Simulation summary

Crystal & Space group & Theory & Volume [Å³ per atom] \\
\hline
Al3 N4 Sc1 & I-42m & r2SCAN meta-GGA & 11.4 \\